DFT results

According to PBE0-D3(BJ)//ωB97X-D3(BJ), HfCl$_3$⁻ formation through loss of neutral OAc in DEA to gaseous HfCl$_3$(OAc) (remark: not checked against measurements) has a thermochemical reaction threshold ΔE(0 K) of 4.26 eV. According to HISS, near-interfacial V_O in an amorphous HfO$_2$/InGaZnO$_4$ bilayer, both layers amorphous (0.7 Å into the amorphous InGaZnO4 from interface 1, at a site bonded to 1 Hf + 1 In + 1 Zn) (remark: one site in one model; a metastable level in HSE06; the glass itself may hold the carrier; a nearby site is lower; a lower state of another sort isn't counted; a lower structure may be missing; the same calculation in HSE06 missed its lab check) has an ε(+2/+1) − E$_{VBM}$, a-InGaZnO$_4$ of 3.44 eV. According to PBEsol, Hf$_{0.5}$Zr$_{0.5}$O$_2$ + 6.25 at.% Si (cation basis), orthorhombic Pbca, antipolar (clamped to the polar phase's (001) plane at -1% biaxial strain, in its own lowest orientation, one quasi-random Hf15Zr15Si2O64 cell) (remark: not checked against measurements) has a pseudocubic short-axis length of 4.968 Å, a second-longest pseudocubic lattice parameter of 5.050 Å and a long-axis lattice parameter of the pseudocubic cell of 5.230 Å. According to B2GP-PLYP-D3(BJ)//ωB97X-D3(BJ), the gas-phase dissociative ionization e⁻ + IrH(chd) → Ir(chd) + H⁺ + 2 e⁻ (chd: 1,3-cyclohexadiene) (remark: not checked against measurements) has a thermochemical reaction threshold ΔE(0 K) of 17.31 eV. At the DLPNO-CCSD(T)/CBS//B3LYP-D4 plus ωB97M-V/SMD solvation level, the wet-etch step in which aqueous HF$_2$⁻ breaks the Si-Ge bond of the SiGe cluster model SiH$_2$(GeH$_3$)-GeH$_3$ (3 further explicit waters, etchant at 1 mol/L, associative path) (remark: this method missed its lab check) shows a relative Gibbs energy of TS4 (2 H transfers, 25 °C, separated reactants taken as zero) of 89.8 kJ/mol and a G$_{rel}$ of the product complex (25 °C, reference: infinitely separated reactants) of -42.9 kJ/mol. According to r²SCAN+rVV10, a loss peak (mostly the O-H stretch of weakly hydrogen-bonded OH bonded to Si; the higher in wavenumber of 2 such) in the infrared difference spectrum (after less before, reacting groups only, field normal to the surface, 20 cm-1 line width) of the step O-HfCl3* + N2H4 → O-HfCl2(NHNH2)* + HCl (earlier: HfCl4 binds at O-H and loses Cl as HCl) on α-cristobalite SiO$_2$(101) slab bearing 4.9 single silanols (≡Si-OH) per square nanometer of surface (1.6 nm² cell) (remark: not checked against measurements; the product may have lower forms) has a loss of infrared intensity per cell, expressed as that of a single line of equal height of 81 km/mol. According to rev-vdW-DF2//r²SCAN+rVV10, EtSH adsorbed on a free monolayer of WSe2 (coverage 0.66 per nm², intact) (remark: not checked against measurements) has an energy of adsorption, negative when adsorption is favorable of -0.31 eV. According to r²SCAN+rVV10, polar orthorhombic (Pca21) ZrO$_2$ with Ga on 6.25% of the cation sites and Ta on 6.25% of the cation sites (stress-free, one quasi-random Zr28Ga2Ta2O64 cell, uniform polarization reversal through the tetragonal structure) has a mean anion–cation relative displacement of 0.518 Å and a Z* of an anion averaged over its travel of -1.97 e. According to ωB97M-V/SMD//B3LYP-D4, the aqueous cleavage of the Si-O bond of SiF3-OSi(OH)3 (a cluster model of SiO2) by HF (3 further explicit waters, etchant at 1 mol/L, associative path) (remark: this method missed its lab check) has a ΔG of the reactant complex vs. separated reactants (25 °C) of 18.9 kJ/mol, a Gibbs energy of activation for TS1 measured from the separated reactants (Si-F formation and H transfer, 25 °C) of 24.3 kJ/mol, a free energy of intermediate 1 (adduct) at 25 °C with respect to the separated reactants of -8.0 kJ/mol, a Gibbs energy change from the separated reactants to transition state 2 (formation of the Si–O bond accompanied by hydrogen transfer) at 25 °C of 19.2 kJ/mol, a ΔG of the second intermediate vs. separated reactants (adduct, 25 °C) of 12.4 kJ/mol and a Gibbs free energy of the third intermediate (adduct) relative to the separated reactants at 25 °C of -7.8 kJ/mol. According to ωB97X-D3(BJ), gaseous Ru(OMe)2⁻ (quartet, anion of: dimethoxoruthenium) has a Hirshfeld charge on Ru of 0.00 e, a Hirshfeld charge per OMe ligand of -0.50 e, a Hirshfeld spin population on the Ru atom of 2.70 and a net Hirshfeld spin per methoxy fragment of 0.15. At the scalar-relativistic r²SCAN level, an isolated neutral Kr–Tl atom pair (lowest electronic state found, relative to the separate atoms) (remark: not checked against measurements; lacks spin-orbit coupling, which matters here) shows a potential energy of interaction with the atoms 1.1 Å apart of 169.7 eV, a potential energy of interaction with the atoms 1.2 Å apart of 112.8 eV, a potential energy of interaction with the atoms 1.3 Å apart of 76.50 eV, a potential energy of interaction with the atoms 1.4 Å apart of 52.61 eV, a potential energy of interaction with the atoms 1.5 Å apart of 36.56 eV and a potential energy of interaction with the atoms 1.6 Å apart of 25.61 eV. According to r²SCAN-D4//ωB97X-D3(BJ), the gas-phase dissociative electron attachment e⁻ + WCl5(SMe) → WCl5⁻ + SMe (remark: not checked against measurements) has a thermochemical reaction threshold ΔE(0 K) of -1.50 eV. According to r2SCAN, migration of the W vacancy in tungsten disilicide (I4/mmm) (self-diffusion) (remark: not checked against measurements; a structure wasn't relaxed in its final electronic state; activation energies built on it missed their lab check) has a migration energy in the (001) plane of 7.20 eV and an E$_m$ (3D), upper bound of 9.98 eV. According to ωB97M-V//ωB97X-D3(BJ), the dissociation of IrI3⁻ into IrI2⁻ and I in the gas phase (remark: not checked against measurements; includes a large, rough spin-orbit shift; a ground state's spin is unsure) has a dissociation energy (T = 0 K) of 1.63 eV. According to PBE0-D3(BJ)/SMD//B3LYP-D4 with no outer waters and a literature proton hydration energy, the aqueous equilibrium [Bi(H2O)8]³⁺ ⇌ [Bi(OH)(H2O)5]²⁺ + 2 H2O + H⁺ (remark: the same calculation in ωB97M-V/SMD missed its lab check; the method's mean absolute error on like measurements is 4.1 log units) has a pKa (25 °C) of -1.3. At the TASK on r²SCAN geometries level, SnO$_2$ (tetragonal, P42/mnm) with 3.12% Mo occupancy of the Sn site (8.6×10²⁰ cm⁻³) (periodic array of neutral dopants, at the undoped r2SCAN lattice, no spin-orbit coupling) (remark: not checked against measurements) shows a zone-folding-corrected conduction-band group velocity relative to the undoped band's, at the Fermi level that one electron per dopant would give of 0.97, an unfolded conduction-band spectral weight at the Fermi level expected for one electron per dopant of 96 %, a Mo character of the CB (at E$_F$ for 1 e⁻ per dopant) of 0.6 % and a projected weight of the undoped conduction band on the atom to be replaced, at the level one electron per dopant would reach of 1.7 %. According to rev-vdW-DF2, the γ-TiAl(110) slab with one Hf-for-Al substitution 2.7 Å from its Al-terminated surface (indices of the four-atom cell) (remark: this method missed its lab check on pure metals) has a substitution energy E$_{sub}$ (Hf on the Al site, elemental solid reference states) of 1.40 eV and a segregation energy relative to the equivalent site 5.5 Å below the surface (negative if this site is favored) of 0.03 eV. At the HSE06 on r²SCAN+rVV10 geometries level, a free-standing rutile (P42/mnm) GeO$_2$(110) slab with 3 cation layers (bare) (remark: not checked against measurements; the k-mesh can miss a band edge) shows an average ionization potential of the two surfaces of 8.85 eV, an electron affinity averaged over both surfaces of 5.69 eV and a calculated energy band gap (counting any surface states) of 3.16 eV. According to r²SCAN-D4//PBE0-D3(BJ), the gas-phase reaction Ta(NtBu)(NMe2)3 + NH3 → Ta(NtBu)(NH2)(NMe2)2 + HNMe2 (remark: not checked against measurements) has an enthalpy change of the reaction at 298 K of 12.6 kJ/mol. At the transition-state theory on r²SCAN+rVV10 level, the reaction Hf(NMe2)4 → C8H23HfN4* + H* (by C-H scission; Hf(NMe2)4 = tetrakis(dimethylamido)hafnium) at a full inhibitor layer of butanal (bound by butanal → C4H7O* + ½ H2; 3.8 per nm²) on bare Ru(0001) (1.57 nm² cell, gas at 10 Pa) (remark: not checked against measurements; a product has no bond to the surface, and might desorb; with estimated vibrations) shows a log10 of the back-reaction rate constant in s⁻¹ at 250 °C of 8.0. At the B3LYP-D4/C-PCM level, the second intermediate in the aqueous cleavage of the Si-O bond of Si(OH)2F-OSiH3 (a cluster model of SiO2) by acetic acid (3 further explicit waters, etchant at 1 mol/L, associative path; at this point: adduct) shows a Si(central)–O(leaving) bond length of 1.853 Å. According to ωB97M-V/SMD//B3LYP-D4 with no outer waters, the uncharged aqueous species [MoO$_2$(C$_9$H$_6$NO)(OH)(H$_2$O)] (distorted octahedral, singlet, ligand bound by 1 phenolic O and 1 ring N; ligand, in any protonation state: 8-hydroxyquinolinate) has a Wiberg bond order from Mo to the ligand's phenolic O of 0.58, a Mo–N(ring) WBI of 0.27, a smallest Mo–O(oxo) WBI of 1.67, a max WBI(Mo–O$_{oxo}$) of 1.74, a Mo–hydroxido Wiberg BO of 0.77 and a molybdenum–water Wiberg bond order (WBO) of 0.15. According to ωB97M(2)//PBE0-D3(BJ), the gas-phase reaction Hf(NMe2)4 + HF → HfF(NMe2)3 + HNMe2 (remark: not checked against measurements) has an enthalpy change of the reaction at 298 K of -112.8 kJ/mol. At the PBEsol on r²SCAN geometries level, a recoiling Mg atom in magnesium oxide (Fm$\bar{3}$m) (bonded to 6 O, 184-atom cell at 0 K, kicked about 3° off [211], 37° from pointing at a bonded neighbour, on a line that passes 1.1 Å from the O atom 3.5 Å ahead, one trajectory after a recoil of 56.3 eV) (remark: not checked against measurements) shows a max. PE over trajectory frames (perfect lattice taken as zero) of 38.84 eV. At the PBE0-D3(BJ)/SMD//B3LYP-D4 level, the aqueous reaction Si(NHSiH$_3$)(NH$_2$)$_2$-NHSiH$_3$ + HF$_2$⁻ (Si–N scission, SiN_x cluster model) (3 further explicit waters, etchant at 1 mol/L, associative path) (remark: this method missed its lab check; the change with temperature is unreliable; probably overstates the barrier, as another protonated group would leave first; ωB97M-V's Si-N barriers are far below those from measured etch rates) shows a log10 of the Eyring rate constant per bond (s⁻¹) at 80 °C and 1 M etchant of 4.4. According to ωB97M-V without VV10//ωB97X-D3(BJ), gaseous PtI3 (name: platinum triiodide) (remark: not checked against measurements) has a static isotropic electronic polarizability α$_{iso}$ of 25.2 Å³. According to r²SCAN+rVV10, (3-dimethylaminopropyl)dimethylindium adsorbed on hydroxylated wurtzite ZnO(10-10), with 3.0 terminal OH, 3.0 bridging OH and 3.0 H2O per nm² (coverage 0.75 per nm², intact) (remark: not checked against measurements) has an energy of adsorption, negative when adsorption is favorable of -0.86 eV. At the PBE0-D3(BJ) level, gaseous SnF4(NHMe2) shows a magnitude of the dipole moment of 7.21 D, an energy of the highest occupied molecular orbital of -9.63 eV, a calculated HOMO/LUMO gap, ΔE$_H$-L of 7.75 eV, a zero-point correction of 274.9 kJ/mol, an entropy at 298 K and standard pressure of 435 J/(mol K) and a strongest IR band position (harmonic) of 630 cm^-1. According to HSE06, Ge on N's site in wurtzite AlN (P63mc) (net spin 1 μB at charge 0 and 0 μB at charge -1) has an acceptor ionization energy (0/-1) of 2.95 eV and a (0/-1) charge transition level below the CBM of 2.64 eV. At the optB88-vdW//rev-vdW-DF2 level, the reaction CH$_2$CH* + O* → C$_2$H$_2$* + OH* on the Rh(211) surface (remark: the same calculation in rev-vdW-DF2 missed its lab check) shows an E$_{TS}$ − E$_{IS}$, with the reactants adsorbed separately as the initial state of 1.23 eV. According to transition-state theory on r²SCAN+rVV10, thiophene adsorbed on bare TiN(100) slab (1.16 nm² cell) (remark: not checked against measurements) has an Arrhenius activation energy for molecular desorption (250 °C) of 1.25 eV, a log10 A (s⁻¹), molecular desorption, 250 °C of 18.2, a 150 °C rate constant for desorption as the intact molecule, as log10(k/s⁻¹) of 3.3, a 250 °C rate constant for desorption as the intact molecule, as log10(k/s⁻¹) of 6.2, a 350 °C rate constant for desorption as the intact molecule, as log10(k/s⁻¹) of 8.1 and a 450 °C rate constant for desorption as the intact molecule, as log10(k/s⁻¹) of 9.4. According to r²SCAN+rVV10//rev-vdW-DF2, Mo((CH3)3CN)2(N(CH3)2)2 adsorbed on Mo/Si-terminated tetragonal MoSi2(110) (remark: the same calculation in rev-vdW-DF2 missed its lab check) has an E$_{ad}$ (negative = bound) of -3.31 eV and a formation energy relative to Mo(s), CH$_4$(g), NH$_3$(g) and H$_2$(g) of 8.69 eV.